First-principles data

Sc4AlInN6 in C2/m
functional: DFT (PBE)
mean separation ⟨d⟩ between indium and its 6 closest neighbors: 2.288 Å
mean separation ⟨d⟩ between aluminum and its 6 closest neighbors: 2.164 Å

orthorhombic CuS in Cmcm, (001) surface, 13.7 Å film
functional: DFT (PBEsol)
WF: 3.18 eV